compound; space group; theory; result
NiPSe3; C2/m; r2SCAN+rVV10; "largest atomic magnetic moment 1.32 μB; μ_0M_s 0.00 T; min(E_non-FM) − E_FM -63.2 meV per magnetic atom"
Y2Se3; P-3m1; r2SCAN+rVV10; magnetic moment 0.00 μ_B/atom